* NbxTa1−xAs (x = 0.5) (space group I4_1md), disordered solid solution: DFT (r2SCAN) energy of formation -0.7 eV per atom